DFT results

At the PBEsol level, orthorhombic Fe2 Mn1 Si3 in Cmmm shows a formation energy from the elements of -0.39 eV per atom. At the PBEsol level, Sr2TiO4 in Pbam shows a theoretical lowest direct band-gap energy E_dir of 2.651 eV. According to PBEsol, RbLiSnCl6 in P312 (at 3 GPa) has a minimum optical phonon frequency ω_min at the Γ point (imaginary modes negative) of 27.20 cm^-1, a mean clamped-ion dielectric constant of 3.047, a directionally averaged long-wavelength refractive index of 1.746 and an optical anisotropy Δn (ne − no) of -0.072. According to HSE06, monoclinic Zn1 Zr2 in C2/m has a formation energy from the elements of -0.20 eV per atom. At the PBEsol level, cubic N1 Ta1 Zr3 in Pm-3m shows a V/N of 17.6 Å3/atom. According to r2SCAN, tetragonal B1 Cu2 In1 Se4 in I-4 (remark: without LO-TO splitting) has a top zone-centre optical mode of 518 cm^-1. At the PET-OMat-S+D3(BJ) (machine-learned potential) level, rhombohedral potassium niobium oxide in R3m ((11-20) biaxial strain, ε = +1.6%) shows a strain-induced change in total energy of 4.485 meV/atom and an avg. in-plane stress (+ = tension) of 3.246 GPa. At the HSE06 level, rhombohedral Ca3 La1 O9 Y3 in R3 shows a theoretical band gap of 5.50 eV. According to PBEsol, orthorhombic Au4 Hf1 Si1 in Cmmm (same cell size and shape as HfAu4Ga) has an average nearest-neighbor distance ⟨dNN⟩ of 2.830 Å and a ⟨d⟩ from the Si site to its 10 NNs of 2.847 Å. According to HISS, SrMg2H6 in P-31m has a V/N of 12.9 Å3/atom. At the vdW-DF3-opt1 level, orthorhombic As2 Ba2 Be1 in Cmc2_1 shows a formation energy from the elements of -0.89 eV per atom. According to r2SCAN, rhombohedral In1 O3 Sc1 in R32 (remark: without LO-TO splitting) has a top zone-centre optical mode of 627 cm^-1. At the PBEsol level, monoclinic Au1 S2 Y1 in P2/m shows a formation energy from the elements of -1.26 eV per atom. At the r2SCAN+D3(BJ) level, hexagonal bismuth selenobromide in P6_3mc shows a V/N of 31.7 Å3/atom. According to DD-RSH-CAM, rhombohedral F6 I1 Na1 in R-3 has a theoretical lowest direct band-gap energy E_dir of 7.434 eV. According to HISS, Mg3InGe8 in R-3m has a density of states within about 0.4 eV of the Fermi energy of 0.200 states/eV per atom.